{"formula": "A15 V3Sn", "xc": "PBEsol", "Poisson's ratio νH in the Hill approximation": 0.473, "longitudinal sound velocity vl (polycrystalline) [km/s]": 5.005, "transverse elastic wave velocity in the polycrystal [km/s]": 1.123, "ΘD (elastic) [K]": 156.0, "expt.": "Debye temperature 360 K (A15)"}